Relaxed structures from a DFT study of Zn on Zr's site in HfZrO4 (P21)

They can include metastable forms and reference structures, such as a clean host or a free molecule. Learned potentials proposed many of the starting structures, and made any amorphous part.

A periodic cell (Hf16O64ZnZr15, charge -2), relaxed in r2SCAN:
96
Lattice="-0.0046 0 10.5321 10.0993 0 5.2652 -0.0023 10.1551 5.266" pbc="T T T"
O 2.174 0.56 1.908
Zn 1.331 2.413 2.439
O 2.891 3.257 3.367
O 0.187 6.391 3.847
O 0.197 1.318 3.884
O 5.239 1.273 3.862
O 0.055 3.922 4.183
O 2.873 0.717 4.578
O 7.881 0.746 4.554
O 2.842 5.818 4.573
Hf 3.845 2.546 5.064
Hf 6.219 0.006 5.44
Hf 1.154 0.053 5.41
Hf 1.157 5.082 5.428
O 2.178 8.305 5.933
O 2.183 3.277 5.968
O 7.226 3.263 5.958
O 9.86 1.221 6.436
O 4.841 1.267 6.466
O 4.853 6.345 6.453
O 4.853 3.813 6.669
O 2.145 0.712 7.186
O 7.202 0.705 7.189
O 2.145 5.779 7.204
O 7.206 5.77 7.193
Zr 6.217 2.542 7.728
Zr 1.181 2.56 7.75
Zr 1.183 7.627 7.726
Zr 6.24 7.605 7.733
Zr 3.857 0.018 8.061
Zr 8.963 0.065 8.054
Zr 8.961 5.045 8.053
Zr 3.853 5.084 8.069
Zr 3.864 10.149 8.066
O 2.903 3.241 8.597
O 7.903 3.238 8.61
O 2.904 8.288 8.597
O 7.935 8.345 8.597
O 0.175 1.294 9.139
O 5.233 1.263 9.126
O 5.218 6.345 9.112
O 0.169 6.365 9.126
O 0.212 3.822 9.333
O 5.232 3.814 9.348
O 0.201 8.911 9.32
O 5.246 8.876 9.345
O 7.898 0.734 9.823
O 2.835 0.761 9.825
O 2.837 5.817 9.835
O 7.872 5.862 9.822
Hf 8.92 7.622 10.35
Hf 3.858 2.552 10.387
Hf 8.939 2.552 10.354
Hf 3.861 7.608 10.368
Hf 1.163 0.01 10.721
Hf 6.221 0.003 10.693
Hf 6.23 5.081 10.697
Hf 1.167 5.051 10.753
O 2.249 3.344 11.227
O 7.263 3.294 11.244
O 2.191 8.385 11.213
O 7.243 8.357 11.226
O 4.851 1.272 11.73
O 4.865 6.345 11.706
O 9.89 6.349 11.722
O 9.889 1.296 11.751
O 4.861 8.883 11.947
O 9.908 8.871 11.933
O 4.898 3.81 11.952
O 9.925 3.817 11.989
O 7.201 0.711 12.443
O 7.211 5.787 12.458
O 2.163 5.853 12.453
Zr 6.244 2.553 13.014
Zr 6.233 7.618 13.003
Zr 1.164 7.665 12.982
Zr 8.911 0.037 13.342
Zr 3.808 5.029 13.329
Zr 8.919 5.089 13.338
O 7.945 3.256 13.894
O 2.881 8.343 13.872
O 7.941 8.331 13.866
O 5.206 6.337 14.373
O 5.253 3.806 14.605
O 0.178 8.916 14.588
O 5.239 8.886 14.598
O 7.885 5.833 15.103
Hf 3.867 7.604 15.613
Hf 8.926 7.635 15.614
Hf 8.958 2.562 15.676
Hf 6.219 5.07 15.971
O 7.243 8.353 16.49
O 9.901 6.386 17.001
O 9.858 3.839 17.154
O 4.866 8.877 17.199
O 9.898 8.923 17.18

A periodic cell (Hf16O64ZnZr15), relaxed in r2SCAN with forces of up to 0.54 eV/Å left:
96
Lattice="-0.0046 0 10.5321 10.0993 0 5.2652 -0.0023 10.1551 5.266" pbc="T T T"
O 2.151 0.49 1.922
Zn 0.916 2.376 2.541
O 0.151 1.271 3.938
O 5.255 1.271 3.912
O 0.197 6.388 3.854
O 0.108 3.887 4.166
O 2.842 0.821 4.539
O 2.842 5.763 4.487
O 7.914 0.742 4.573
Hf 3.94 2.435 5.258
Hf 1.158 0.055 5.425
Hf 1.165 5.103 5.426
O 7.201 3.239 5.937
O 2.226 3.287 5.888
O 2.166 8.256 5.92
O 4.89 1.224 6.52
O 9.863 1.241 6.46
O 4.846 6.306 6.454
O 4.87 3.768 6.732
O 7.215 0.681 7.202
O 2.204 0.77 7.17
O 7.192 5.739 7.181
O 2.161 5.771 7.192
Zr 1.191 7.636 7.724
Zr 6.24 7.591 7.748
Zr 6.287 2.528 7.758
Zr 1.188 2.568 7.755
Zr 8.944 0.023 8.074
Zr 3.852 5.089 8.098
Zr 8.961 5.064 8.065
Zr 3.853 10.146 8.072
O 7.963 3.229 8.604
O 2.903 8.301 8.615
O 7.932 8.34 8.612
O 2.872 3.268 8.722
O 0.191 1.313 9.141
O 5.251 1.251 9.147
O 5.22 6.334 9.136
O 0.165 6.37 9.145
O 5.293 3.795 9.34
O 0.206 8.9 9.332
O 0.22 3.828 9.351
O 5.242 8.871 9.356
O 7.886 0.734 9.848
O 2.851 0.771 9.842
O 2.818 5.846 9.824
O 7.901 5.841 9.815
Hf 3.999 2.505 10.347
Hf 8.943 2.551 10.393
Hf 3.85 7.623 10.37
Hf 8.943 7.624 10.355
Hf 1.18 0.004 10.738
Hf 6.261 5.084 10.702
Hf 1.095 5.162 10.721
Hf 6.263 10.121 10.702
O 7.258 8.337 11.235
O 2.21 8.444 11.233
O 7.276 3.292 11.256
O 2.409 3.462 11.345
O 4.86 6.351 11.723
O 9.889 6.35 11.74
O 4.865 1.258 11.757
O 9.912 1.301 11.776
O 4.942 3.822 11.938
O 9.906 8.873 11.933
O 9.944 3.818 11.993
O 4.877 8.875 11.961
O 2.165 5.932 12.386
O 7.208 0.721 12.467
O 7.213 5.795 12.457
O 2.58 3.338 12.849
Zr 6.234 2.536 13.027
Zr 6.247 7.631 13.015
Zr 1.162 7.687 12.992
Zr 3.857 5.165 13.215
Zr 8.911 5.099 13.341
Zr 8.918 0.034 13.353
Zr 3.857 10.132 13.361
O 7.896 3.292 13.921
O 2.889 8.334 13.885
O 7.939 8.337 13.887
O 5.24 6.331 14.377
O 4.97 3.782 14.591
O 0.187 8.921 14.59
O 5.236 8.87 14.625
O 7.877 5.829 15.113
Hf 3.87 7.572 15.629
Hf 8.912 7.651 15.624
Hf 8.957 2.563 15.664
Hf 6.202 5.043 15.966
Hf 6.237 10.126 15.991
O 7.243 8.348 16.517
O 9.878 6.411 17.015
O 9.898 3.854 17.141
O 4.856 8.851 17.217
O 9.904 8.937 17.185

A periodic cell (Hf16O64ZnZr15, charge +2), relaxed in r2SCAN with forces of up to 0.71 eV/Å left:
96
Lattice="-0.0046 0 10.5321 10.0993 0 5.2652 -0.0023 10.1551 5.266" pbc="T T T"
O 2.29 0.664 1.754
Zn 1.062 2.793 2.782
O 2.839 3.354 3.416
O 0.169 6.366 3.832
O 0.198 1.334 3.872
O 5.294 1.283 3.888
O 0.092 3.895 4.189
O 2.858 0.78 4.48
O 2.813 5.869 4.54
O 7.916 0.746 4.55
Hf 3.869 2.558 5.085
Hf 1.158 0.057 5.396
Hf 6.258 0.007 5.457
Hf 1.164 5.118 5.457
O 2.244 3.345 6.048
O 7.289 3.317 5.97
O 2.202 8.399 5.964
O 9.83 1.2 6.406
O 4.857 1.273 6.458
O 4.842 6.335 6.452
O 4.855 3.801 6.665
O 2.191 0.771 7.127
O 7.205 0.726 7.186
O 2.153 5.82 7.206
O 7.2 5.762 7.183
Zr 1.174 2.575 7.739
Zr 6.251 2.563 7.702
Zr 6.254 7.571 7.741
Zr 1.193 7.663 7.708
Zr 8.973 0.079 8.036
Zr 8.93 5.06 8.048
Zr 3.842 5.071 8.076
Zr 4.033 10.125 8.123
O 7.96 3.234 8.587
O 7.939 8.343 8.592
O 2.891 8.386 8.606
O 2.789 3.293 8.869
O 0.192 1.294 9.109
O 5.238 1.273 9.135
O 5.18 6.336 9.117
O 0.147 6.403 9.12
O 5.264 3.795 9.291
O 0.205 8.94 9.287
O 5.269 8.88 9.34
O 0.192 3.851 9.359
O 2.854 0.695 9.769
O 7.91 0.741 9.826
O 2.797 5.848 9.831
O 7.853 5.846 9.796
Hf 4.004 2.416 10.319
Hf 8.912 7.615 10.341
Hf 8.903 2.541 10.384
Hf 3.853 7.617 10.367
Hf 1.088 0.006 10.617
Hf 1.029 5.245 10.642
Hf 6.189 5.088 10.679
O 7.206 3.301 11.227
O 2.194 8.389 11.219
O 7.255 8.356 11.229
O 9.912 1.302 11.738
O 4.838 6.348 11.719
O 9.886 6.36 11.722
O 4.905 1.217 11.755
O 2.277 2.031 11.843
O 4.736 3.777 11.876
O 4.872 8.875 11.923
O 9.925 8.891 11.903
O 9.914 3.819 11.985
O 7.23 0.747 12.441
O 2.126 5.761 12.38
O 7.175 5.772 12.437
Zr 6.229 2.581 12.991
Zr 1.168 7.642 12.978
Zr 6.233 7.627 13.003
Zr 8.912 0.027 13.302
Zr 3.831 5.119 13.329
Zr 8.879 5.097 13.317
Zr 3.86 10.142 13.279
O 7.933 3.258 13.883
O 2.88 8.32 13.852
O 7.927 8.372 13.86
O 5.213 6.362 14.39
O 5.23 3.823 14.572
O 0.185 8.894 14.556
O 5.234 8.897 14.594
O 7.872 5.866 15.077
Hf 3.877 7.635 15.632
Hf 8.904 7.695 15.583
Hf 8.961 2.552 15.657
Hf 6.21 5.092 15.952
Hf 6.26 10.118 15.964
O 7.252 8.361 16.509
O 9.837 6.412 16.982
O 10.086 3.839 17.176
O 4.894 8.852 17.214
O 9.921 8.929 17.159

A periodic cell (Hf16O64ZnZr15, charge -1, atomic moments summing to 0.9 μB), relaxed in r2SCAN with forces of up to 0.32 eV/Å left:
96
Lattice="-0.0046 0 10.5321 10.0993 0 5.2652 -0.0023 10.1551 5.266" pbc="T T T"
O 2.173 0.566 1.92
Zn 1.236 2.371 2.425
O 2.783 3.274 3.312
O 0.193 6.39 3.85
O 0.196 1.317 3.888
O 5.239 1.275 3.854
O 0.06 3.916 4.182
O 2.874 0.726 4.568
O 7.897 0.743 4.564
O 2.851 5.795 4.554
Hf 3.875 2.509 5.077
Hf 1.159 0.052 5.41
Hf 1.151 5.096 5.426
O 2.21 3.279 5.944
O 2.179 8.294 5.932
O 7.217 3.26 5.95
O 4.844 1.269 6.456
O 9.892 1.253 6.462
O 4.85 6.337 6.458
O 4.846 3.8 6.685
O 2.154 0.725 7.186
O 7.202 0.705 7.189
O 2.146 5.775 7.202
O 7.203 5.763 7.193
Zr 6.233 2.543 7.725
Zr 1.183 7.636 7.725
Zr 6.248 7.601 7.739
Zr 1.161 2.552 7.752
Zr 3.857 0.003 8.058
Zr 8.965 0.065 8.055
Zr 8.967 5.047 8.056
Zr 3.853 5.096 8.075
Zr 3.864 10.14 8.058
O 7.917 3.236 8.601
O 2.911 8.281 8.596
O 7.943 8.348 8.597
O 2.876 3.249 8.654
O 0.182 1.296 9.141
O 5.235 1.263 9.122
O 5.216 6.343 9.119
O 0.169 6.367 9.131
O 0.223 3.822 9.348
O 5.246 3.809 9.345
O 0.207 8.915 9.315
O 5.245 8.877 9.342
O 7.904 0.732 9.824
O 2.85 0.755 9.829
O 2.835 5.808 9.844
O 7.873 5.864 9.821
Hf 8.927 7.629 10.347
Hf 3.931 2.518 10.369
Hf 8.944 2.553 10.35
Hf 3.86 7.612 10.367
Hf 1.173 0.009 10.729
Hf 6.238 5.085 10.701
Hf 6.232 10.152 10.7
Hf 1.135 5.092 10.75
O 7.261 3.297 11.244
O 2.196 8.388 11.219
O 7.247 8.353 11.226
O 2.253 3.306 11.263
O 4.868 1.26 11.727
O 4.861 6.346 11.719
O 9.89 6.352 11.725
O 9.896 1.302 11.753
O 4.871 8.885 11.946
O 9.91 8.879 11.928
O 4.874 3.798 11.955
O 9.939 3.821 11.994
O 2.162 5.843 12.444
O 7.207 0.715 12.45
O 7.207 5.789 12.464
Zr 6.252 2.55 13.012
Zr 6.244 7.631 13.004
Zr 1.165 7.671 12.987
Zr 8.916 0.037 13.343
Zr 3.84 5.092 13.306
Zr 8.918 5.096 13.341
O 7.944 3.264 13.899
O 2.893 8.331 13.867
O 7.947 8.338 13.867
O 5.216 6.344 14.377
O 5.198 3.807 14.6
O 0.191 8.919 14.584
O 5.242 8.885 14.603
O 7.886 5.831 15.106
Hf 3.872 7.603 15.62
Hf 8.926 7.644 15.611
Hf 8.959 2.562 15.68
Hf 6.216 5.067 15.974
Hf 6.237 10.141 15.965
O 7.247 8.348 16.497
O 9.904 6.399 17.001
O 9.869 3.849 17.153
O 4.872 8.868 17.2
O 9.905 8.928 17.179

A periodic cell (Hf16O64ZnZr15, charge +1, atomic moments summing to 0.9 μB), relaxed in r2SCAN with forces of up to 0.25 eV/Å left:
96
Lattice="-0.0046 0 10.5321 10.0993 0 5.2652 -0.0023 10.1551 5.266" pbc="T T T"
Zn 1.044 2.686 2.567
O 2.79 3.28 3.319
O 0.201 1.308 3.859
O 5.287 1.265 3.915
O 0.198 6.396 3.879
O 0.09 3.901 4.159
O 2.833 0.708 4.412
O 7.94 0.706 4.59
O 2.839 5.88 4.574
Hf 3.868 2.507 5.079
Hf 1.149 0.056 5.411
Hf 1.157 5.111 5.438
Hf 6.257 0.012 5.477
O 7.2 3.232 5.959
O 2.214 3.299 5.951
O 2.262 8.558 6.032
O 4.824 1.255 6.472
O 10.004 1.295 6.466
O 4.88 6.311 6.458
O 4.838 3.79 6.695
O 2.204 9.74 6.955
O 2.169 0.749 7.143
O 7.221 0.717 7.197
O 7.212 5.747 7.19
O 2.165 5.845 7.185
Zr 1.158 2.576 7.72
Zr 6.274 7.548 7.739
Zr 6.213 2.55 7.752
Zr 1.153 7.652 7.798
Zr 8.97 0.058 8.048
Zr 3.841 0 8.067
Zr 3.844 5.105 8.084
Zr 8.949 5.079 8.084
Zr 4.022 10.028 8.163
O 7.907 3.251 8.611
O 2.982 8.142 8.639
O 7.946 8.321 8.59
O 2.846 3.272 8.675
O 0.121 1.313 9.072
O 5.236 6.326 9.144
O 5.201 1.249 9.155
O 0.192 6.369 9.153
O 5.238 3.796 9.347
O 0.222 8.913 9.311
O 5.275 8.872 9.35
O 0.204 3.816 9.354
O 7.897 0.727 9.827
O 2.767 0.801 9.843
O 7.883 5.844 9.838
O 2.853 5.751 9.887
Hf 8.92 2.553 10.345
Hf 3.906 2.527 10.379
Hf 3.863 7.562 10.412
Hf 8.911 7.619 10.361
Hf 1.008 0.082 10.538
Hf 6.227 0.001 10.704
Hf 1.128 5.085 10.748
Hf 6.232 5.065 10.703
O 7.228 8.343 11.226
O 2.213 8.399 11.248
O 2.218 3.261 11.31
O 7.237 3.263 11.252
O 9.885 1.299 11.727
O 4.767 1.225 11.792
O 4.87 6.32 11.752
O 9.916 6.382 11.753
O 9.882 8.892 11.864
O 4.854 3.789 11.951
O 9.921 3.834 11.978
O 4.864 8.877 11.962
O 7.154 0.716 12.46
O 2.157 5.835 12.455
O 7.217 5.776 12.46
Zr 6.228 2.564 13.017
Zr 6.273 7.622 12.99
Zr 1.171 7.657 12.976
Zr 8.861 0.017 13.285
Zr 3.828 5.08 13.322
Zr 8.914 5.097 13.35
O 7.914 3.273 13.916
O 7.983 8.324 13.856
O 2.86 8.357 13.964
O 5.237 6.343 14.399
O 0.167 8.912 14.541
O 5.173 3.802 14.607
O 5.283 8.88 14.585
O 7.896 5.828 15.117
Hf 4.015 7.574 15.585
Hf 8.918 7.641 15.623
Hf 8.927 2.571 15.673
Hf 6.234 5.028 15.979
O 7.257 8.367 16.5
O 9.904 6.401 17.019
O 9.837 3.863 17.163
O 4.892 8.822 17.187
O 9.912 8.929 17.163

A periodic cell (Hf16O64ZnZr15, charge -1, atomic moments summing to 0.9 μB), relaxed in r2SCAN with forces of up to 0.21 eV/Å left:
96
Lattice="-0.0046 0 10.5321 10.0993 0 5.2652 -0.0023 10.1551 5.266" pbc="T T T"
O 2.167 0.54 1.912
Zn 1.289 2.35 2.405
Zr 3.879 0.002 2.788
O 2.802 3.273 3.292
O 5.246 1.301 3.848
O 0.189 6.419 3.84
O 0.197 1.346 3.877
O 0.056 3.946 4.161
O 2.849 5.815 4.544
O 2.87 0.743 4.552
O 7.906 0.756 4.563
Hf 3.86 2.538 5.058
Hf 6.228 0.026 5.423
Hf 1.155 0.077 5.401
Hf 1.146 5.12 5.414
O 2.196 3.298 5.943
O 7.196 3.272 5.926
O 2.167 8.306 5.91
O 4.834 1.293 6.447
O 4.846 6.363 6.445
O 9.907 1.3 6.456
O 4.831 3.827 6.665
O 2.147 0.741 7.176
O 7.199 0.73 7.177
O 2.135 5.795 7.196
O 7.196 5.785 7.176
Zr 1.156 2.579 7.73
Zr 6.226 2.572 7.704
Zr 6.245 7.623 7.724
Zr 1.178 7.664 7.705
Zr 3.854 0.03 8.044
Zr 8.963 0.098 8.042
Zr 8.961 5.074 8.045
Zr 3.847 5.121 8.063
O 2.873 3.267 8.649
O 7.913 3.261 8.584
O 2.913 8.287 8.58
O 7.941 8.371 8.581
O 0.18 1.322 9.129
O 5.234 1.291 9.115
O 0.168 6.396 9.122
O 5.211 6.368 9.107
O 0.226 3.849 9.316
O 5.247 3.836 9.321
O 0.206 8.944 9.297
O 5.244 8.902 9.329
O 2.851 0.774 9.819
O 7.904 0.757 9.812
O 2.837 5.816 9.839
O 7.866 5.891 9.805
Hf 8.939 2.582 10.335
Hf 8.921 7.656 10.333
Hf 3.93 2.547 10.35
Hf 3.86 7.633 10.355
Hf 1.167 0.032 10.704
Hf 6.237 0.011 10.687
Hf 1.123 5.12 10.733
Hf 6.232 5.111 10.684
O 7.249 3.318 11.225
O 2.191 8.405 11.204
O 7.238 8.376 11.212
O 2.232 3.301 11.26
O 4.861 1.283 11.72
O 9.892 1.329 11.738
O 4.854 6.37 11.708
O 9.882 6.383 11.716
O 4.862 3.821 11.925
O 4.868 8.911 11.932
O 9.9 8.919 11.905
O 9.922 3.847 11.969
O 7.202 0.741 12.439
O 7.2 5.809 12.45
O 2.145 5.851 12.434
Zr 6.243 2.578 12.995
Zr 1.159 7.697 12.974
Zr 6.241 7.654 12.991
Zr 8.912 0.067 13.328
Zr 3.829 5.106 13.295
Zr 8.914 5.125 13.324
O 2.895 8.348 13.85
O 7.938 3.289 13.883
O 7.947 8.363 13.851
O 5.211 6.367 14.365
O 5.191 3.834 14.579
O 0.188 8.943 14.566
O 5.242 8.913 14.588
O 7.883 5.857 15.092
Hf 3.871 7.625 15.604
Hf 8.923 7.674 15.595
Hf 8.953 2.593 15.658
Hf 6.211 5.091 15.957
O 7.244 8.374 16.484
O 9.904 6.437 16.99
O 9.817 3.904 17.095
O 4.868 8.892 17.184
O 9.901 8.958 17.164

A periodic cell (Hf16O64ZnZr15, charge -2), relaxed in r2SCAN with forces of up to 0.21 eV/Å left:
96
Lattice="-0.0046 0 10.5321 10.0993 0 5.2652 -0.0023 10.1551 5.266" pbc="T T T"
O 2.169 0.589 1.895
Zn 1.266 2.457 2.489
O 2.895 3.24 3.356
O 5.227 1.248 3.844
O 0.184 6.353 3.834
O 0.204 1.287 3.864
O 0.088 3.865 4.153
O 7.871 0.73 4.54
O 2.866 0.696 4.564
O 2.841 5.794 4.564
Hf 3.847 2.518 5.052
Hf 1.154 0.021 5.401
Hf 1.159 5.046 5.422
O 2.188 8.295 5.94
O 2.188 3.249 5.963
O 7.247 3.254 5.963
O 9.842 1.183 6.429
O 4.851 6.325 6.446
O 4.842 1.246 6.453
O 4.863 3.79 6.667
O 2.142 0.688 7.18
O 7.195 0.68 7.183
O 2.15 5.752 7.194
O 7.205 5.752 7.189
Zr 1.185 2.529 7.747
Zr 6.219 2.516 7.724
Zr 1.185 7.592 7.727
Zr 6.236 7.591 7.728
Zr 8.959 0.034 8.046
Zr 8.955 5.021 8.041
Zr 3.846 10.138 8.042
Zr 3.857 5.061 8.06
O 2.908 3.217 8.583
O 7.911 3.213 8.599
O 2.899 8.286 8.587
O 7.937 8.318 8.592
O 5.235 1.236 9.111
O 0.174 1.267 9.138
O 0.156 6.34 9.107
O 5.219 6.319 9.101
O 0.211 3.797 9.344
O 5.231 3.789 9.349
O 0.196 8.882 9.317
O 5.246 8.853 9.337
O 2.834 0.742 9.812
O 7.899 0.712 9.815
O 2.824 5.818 9.811
O 7.882 5.823 9.815
Hf 8.945 2.523 10.339
Hf 8.921 7.591 10.344
Hf 3.86 2.523 10.378
Hf 3.862 7.589 10.354
Hf 6.234 5.053 10.696
Hf 6.215 10.134 10.697
Hf 1.18 5.022 10.754
O 7.274 3.269 11.237
O 2.283 3.364 11.219
O 7.249 8.335 11.22
O 2.193 8.362 11.209
O 4.857 1.249 11.715
O 9.891 1.266 11.741
O 4.867 6.322 11.692
O 9.899 6.315 11.707
O 9.915 8.837 11.94
O 4.861 8.861 11.941
O 4.919 3.781 11.957
O 9.935 3.786 11.984
O 7.206 0.682 12.435
O 2.168 5.844 12.449
O 7.217 5.772 12.45
Zr 6.254 2.52 13.011
Zr 1.164 7.639 12.979
Zr 6.228 7.594 12.997
Zr 8.914 0.009 13.338
Zr 3.807 4.997 13.316
Zr 8.918 5.06 13.329
Zr 3.854 10.152 13.319
O 7.951 3.232 13.884
O 2.877 8.325 13.864
O 7.936 8.309 13.864
O 5.208 6.31 14.364
O 5.256 3.777 14.606
O 0.174 8.887 14.591
O 5.234 8.86 14.592
O 7.882 5.802 15.092
Hf 3.862 7.579 15.603
Hf 8.921 7.602 15.606
Hf 8.96 2.532 15.675
Hf 6.215 5.048 15.968
Hf 1.16 10.143 15.998
Hf 6.22 10.13 15.952
O 7.24 8.324 16.486
O 9.892 6.345 16.991
O 9.903 3.78 17.195
O 4.866 8.858 17.193
O 9.899 8.89 17.178

A periodic cell (Hf16O64ZnZr15, charge +1, atomic moments summing to 0.9 μB), relaxed in r2SCAN with forces of up to 0.26 eV/Å left:
96
Lattice="-0.0046 0 10.5321 10.0993 0 5.2652 -0.0023 10.1551 5.266" pbc="T T T"
O 2.285 0.71 1.779
Zn 1.02 2.776 2.779
O 2.805 3.349 3.392
O 0.166 6.374 3.828
O 0.194 1.328 3.885
O 5.29 1.283 3.881
O 0.066 3.908 4.203
O 2.867 0.774 4.486
O 2.818 5.851 4.542
O 7.917 0.741 4.552
Hf 3.869 2.544 5.084
Hf 1.162 0.062 5.395
Hf 6.27 0.005 5.457
Hf 1.158 5.112 5.452
O 2.237 3.328 6.028
O 7.284 3.309 5.962
O 2.206 8.403 5.965
O 9.86 1.215 6.42
O 4.843 6.332 6.447
O 4.855 1.27 6.453
O 4.853 3.797 6.665
O 2.183 0.763 7.14
O 7.205 0.723 7.187
O 2.151 5.819 7.203
O 7.194 5.755 7.182
Zr 1.178 2.574 7.742
Zr 6.256 2.563 7.694
Zr 6.257 7.567 7.737
Zr 1.196 7.662 7.706
Zr 8.98 0.086 8.033
Zr 8.934 5.06 8.047
Zr 3.839 5.072 8.079
Zr 4.034 10.123 8.124
O 7.963 3.229 8.581
O 7.941 8.345 8.583
O 2.893 8.385 8.603
O 2.799 3.292 8.86
O 0.193 1.295 9.115
O 5.241 1.273 9.128
O 5.176 6.338 9.112
O 0.147 6.4 9.119
O 5.274 3.797 9.289
O 0.21 8.938 9.287
O 5.269 8.882 9.342
O 0.197 3.847 9.367
O 2.854 0.704 9.781
O 7.912 0.739 9.825
O 2.798 5.845 9.833
O 7.847 5.856 9.794
Hf 4.015 2.417 10.309
Hf 8.908 7.616 10.334
Hf 8.903 2.542 10.383
Hf 3.848 7.614 10.365
Hf 1.092 0.007 10.621
Hf 6.194 5.093 10.677
Hf 1.026 5.246 10.652
O 7.205 3.305 11.228
O 2.191 8.386 11.216
O 7.253 8.352 11.227
O 4.912 1.213 11.746
O 9.913 1.31 11.743
O 4.84 6.348 11.717
O 9.884 6.361 11.717
O 2.322 2.055 11.872
O 4.729 3.775 11.876
O 4.871 8.876 11.929
O 9.932 8.893 11.907
O 9.923 3.823 11.999
O 7.228 0.745 12.44
O 2.125 5.767 12.386
O 7.174 5.767 12.443
Zr 6.234 2.578 12.991
Zr 6.235 7.63 13.001
Zr 1.163 7.65 12.977
Zr 8.904 0.033 13.308
Zr 3.831 5.125 13.317
Zr 8.878 5.093 13.324
Zr 3.852 10.137 13.288
O 2.881 8.312 13.848
O 7.936 3.255 13.878
O 7.932 8.369 13.853
O 5.211 6.36 14.383
O 5.217 3.819 14.568
O 0.183 8.9 14.558
O 5.232 8.895 14.598
O 7.873 5.862 15.081
Hf 3.871 7.628 15.63
Hf 8.903 7.698 15.575
Hf 8.968 2.546 15.667
Hf 6.21 5.086 15.948
Hf 6.266 10.115 15.963
O 7.25 8.356 16.502
O 9.838 6.423 16.98
O 10.076 3.854 17.176
O 4.898 8.848 17.218
O 9.919 8.938 17.16
